| Formula | Symmetry | Case | Functional | Result | measured |
|---|---|---|---|---|---|
| Ra₂YMoO₆ (radium yttrium molybdenum oxide) | Fm3̄m | (001)-plane biaxial strain: +0.75% | r2SCAN | lowest optical phonon frequency at Γ (imaginary shown as negative) 85.93 cm-1 | - |
| Cd₄Zn₂Se₅Te | P3m1 | P = 0.5 GPa | SevenNet-0 (machine-learned potential) | lowest optical phonon frequency at Γ (imaginary shown as negative) 20.94 cm-1 | - |
| V-W-Rh-Pd compound VWRhPd | Pmmm | - | PBEsol | lowest optical phonon frequency at Γ (imaginary shown as negative) 124.2 cm-1 | - |
| Ba-Mg-Cu compound Ba₂MgCu | R3m | - | PBEsol | lowest optical phonon frequency at Γ (imaginary shown as negative) 46.30 cm-1 | - |
| Rb₂Sc₂F₄Br₃Cl | I4mm | -4.5% equibiaxial strain in (001), other strain components zero | r2SCAN | lowest optical phonon frequency at Γ (imaginary shown as negative) -129.6 cm-1; ⟨ε_∞⟩ 2.872; mean long-wavelength refractive index 1.695; extraordinary minus ordinary refractive index 0.162 | - |
| TiO₂ (titanium oxide) | C2/m | in the HfO₂ lattice | PET-OMat-S (machine-learned potential) | lowest optical phonon frequency at Γ (imaginary shown as negative) -282.0 cm-1 | - |
| SrO4Br2 | Ccce | - | BLYP+D3(BJ) | lowest optical phonon frequency at Γ (imaginary shown as negative) 72.50 cm-1 | - |
| rock-salt BaO | Fm-3m | -2.4% biaxial strain in the (001) plane | PBEsol | lowest optical phonon frequency at Γ (imaginary shown as negative) -103.2 cm-1; ⟨ε_∞⟩ 4.303; mean long-wavelength refractive index 2.074; extraordinary minus ordinary refractive index -0.030 | unstrained BaO (Fm-3m): electronic permittivity = 3.9 (square of refractive index), refractive index = 1.98 (at 589.3 nm, 293 K) |
| Hf₂PtSe₃STe₂ | Cm | +3% equibiaxial strain in (001), other strain components zero | SevenNet-l3i5+D3(BJ) (machine-learned potential) | lowest optical phonon frequency at Γ (imaginary shown as negative) 38.69 cm-1 | - |
| Au₈SeF₆ | R3̄ | in the Au₈SF₆ lattice | PBEsol | lowest optical phonon frequency at Γ (imaginary shown as negative) -31.28 cm-1 | - |
| SrFeCoSi₂ (strontium iron cobalt silicide) | I4̄m2 | (001)-plane biaxial strain: +0.75% | HSE06 | lowest optical phonon frequency at Γ (imaginary shown as negative) 143.9 cm-1 | - |
| Sc-Au-Zn-Cu compound Sc₂Au₂ZnCu | I4/mmm | - | r2SCAN | lowest optical phonon frequency at Γ (imaginary shown as negative) 41.53 cm-1 | - |
| Zr₄SnC₂As | P6̄m2 | - | PBEsol | lowest optical phonon frequency at Γ (imaginary shown as negative) 76.00 cm-1; ρ_ph(300 K) in the ab plane 15.65 uOhm cm; 300 K lattice-scattering resistivity along c 56.51 uOhm cm; EPC constant λ 0.193; electronic mean free path at T = 300 K 13.51 nm | - |
| cubic perovskite BaMoO₃ | - | (001)-plane biaxial strain: +1.2% | PBEsol | lowest optical phonon frequency at Γ (imaginary shown as negative) 132.8 cm-1 | - |
| Ir-In compound IrIn₆ | P4/mmm | P = 3 GPa | PBEsol | lowest optical phonon frequency at Γ (imaginary shown as negative) 40.90 cm-1 | - |
| GaAl₂N₃ (gallium aluminum nitride) | P3m1 | P = 3 GPa | PBEsol | lowest optical phonon frequency at Γ (imaginary shown as negative) 143.3 cm-1; orientation-averaged phonon thermal conductivity at 300 K 141.9 W/(m·K); κ_lat ⊥ c at 300 K 170.6 W/(m·K); lattice thermal conductivity κ_L along c at 300 K 84.72 W/(m·K); isotopically pure lattice thermal conductivity κ_pure at 300 K, averaged over x, y and z 150.2 W/(m·K) | - |